Computed values

Formula, Space group, System, Theory, Remark, Result
Cd4Se3Te, Amm2, "neutral Se interstitial, 32-atom cell, from the pure elements", DFT (r2SCAN), -, defect formation energy 1.23 eV
RhNaS2 (10-10), P-3m1, 9.3 Å film, rev-vdW-DF2, -, electron affinity χ 4.76 eV
VW, Fd-3m, "neutral C interstitial, 32-atom cell", HISS, -, density of states N(E) averaged over approximately EF ± 0.4 eV 0.659 states/eV per atom
FeGa3 (iron trigallide), P42/mnm, "Pb at the Ga position (2-fold site), 4.17% Pb", r2SCAN+rVV10, doubtful, net spin magnetisation per cell 1 μ_B; largest on-site spin moment 0.639 μ_B
ordered Cd0.5Mg0.25Zn0.25O, P1, -, MACE-MPA-0 (machine-learned potential), -, volume per atom 14.5 A^3/atom
Ga4Al4N7As, Cm, "neutral O interstitial, 32-atom cell", DFT (r2SCAN), -, maximum change in position of a host atom 0.446 angstrom
NbHfLaN3 (100), P21/m, 5.6 Å film, HSE03, -, density of states N(E) averaged over approximately EF ± 0.2 eV 0.372 states/eV per atom
Ni2CoMo2Si4 (11-20), P-3m1, 5.6 Å film, HSEsol, -, density of states N(E) averaged over approximately EF ± 0.2 eV 0.354 states/eV per atom
ordered Ga0.6Al0.4P0.6Sb0.4 (11-20), R3m, 4.0 Å film, hybrid DFT (HSE06), doubtful: it includes the strain energy of another functional's geometry, γ_surf 0.48 J m⁻²
Ni, Fm-3m, -, PBEsol+DMFT, -, long-time d-shell moment in the paramagnet (maximum over sites) 0.308 μ_B; highest instantaneous on-site magnetic moment of the d electrons 1.038 μ_B
Sr2Mg6Sn3, P-62m, "(10-10) surface, 14.9 Å film", vdW-DF2, -, work function 3.61 eV
Au6Sr2Ba (10-10), P6/mmm, 21.4 Å film, N12, -, calculated band gap Eg 0.00 eV
IrB3 (11-20), P-6m2, 8.7 Å film, hybrid DFT (HSE06), -, density of states N(E) averaged over approximately EF ± 0.2 eV 0.276 states/eV per atom
Cu4Ag5, P-3m1, -, DFT (r2SCAN), -, volume per atom 14.9 A^3/atom
ordered Hg0.5Zn0.5Se0.5Te0.5 (110), Pmn21, 7.7 Å film, WC, -, electron affinity χ 4.21 eV
K4AgAuP2, C2/m, "neutral Au interstitial, 32-atom cell", DFT (r2SCAN), -, maximum change in position of a host atom 0.600 angstrom
SnCuAg2Se4, I-4, "Co at the Cu position, 1 in 4", vdW-DF2, -, density of states N(E) averaged over approximately EF ± 0.4 eV 0.495 states/eV per atom; spin polarization near EF 4.32 %; net spin magnetisation per cell 2.601 μ_B; largest on-site spin moment 1.959 μ_B
Sn2CuCo (11-20), P-6m2, 10.0 Å film, hybrid DFT (HSE06), doubtful: it includes the strain energy of another functional's geometry, γ_surf 0.35 J m⁻²
gallium-III, -, -, MVS, -, density of states N(E) averaged over approximately EF ± 0.2 eV 0.352 states/eV per atom; Fermi velocity averaged over the Fermi surface 18.04 10⁵ m/s
CuCo8, I4/mmm, -, DFT (PBEsol), -, stiffness matrix element C13 188.0 GPa; stiffness matrix element C33 313.2 GPa; stiffness matrix element C44 159.5 GPa; largest on-site spin moment 1.633 μ_B; isotropic Poisson ratio (VRH) 0.300; longitudinal sound speed in the polycrystalline material 6.300 km s⁻¹
InAl3P4, P-4m2, "neutral P interstitial, 64-atom cell", DFT (r2SCAN), -, calculated maximum gap around the Fermi energy 1.442 eV; calculated HOMO-LUMO energy gap ΔEHL 0.000 eV
In3Ga2As2Sb3, C2, "N substituting for As (next to 4 In), 1 in 6", hybrid DFT (HSE06), -, substitution energy E_sub 2.12 eV
CuAu14Mg, P4/mmm, -, DFT (PBEsol), -, density of states N(E) averaged over approximately EF ± 0.4 eV 0.293 states/eV per atom
VTiC2 (11-20), P63/mmc, 4.5 Å film, HSEsol, -, density of states N(E) averaged over approximately EF ± 0.2 eV 0.342 states/eV per atom
Y3Te2Se, I4/mmm, -, DFT (r2SCAN), -, density of states N(E) averaged over approximately EF ± 0.2 eV 0.485 states/eV per atom
HNiOCl, R3m, "(010) surface, 6.5 Å film", DFT (PBEsol), -, γ_surf 0.44 J m⁻²
MnFeCo2Ni4, P4mm, "Ag substituting for Ni (next to 4 Co, 4 Fe and 4 Ni), 1 in 16", DFT (PBEsol), -, substitution energy E_sub 1.44 eV
In2BaAs2, P2/m, -, hybrid DFT (HSE06), -, calculated maximum gap around the Fermi energy 0.652 eV; calculated HOMO-LUMO energy gap ΔEHL 0.652 eV
Au2SrSiSe4 (100), I222, 16.4 Å film, DFT (PBEsol), -, γ_surf 0.46 J m⁻²
CoAuIn3, P3m1, "neutral Au interstitial, 30-atom cell, from the pure elements", DFT (PBEsol), -, defect formation energy 1.08 eV
Ni4Mg3P4, C2/m, "neutral B interstitial, 33-atom cell", AM05, -, density of states N(E) averaged over approximately EF ± 0.4 eV 0.398 states/eV per atom
SnSeTe, P21/m, -, r2SCAN+rVV10, -, density of states N(E) averaged over approximately EF ± 0.4 eV 0.245 states/eV per atom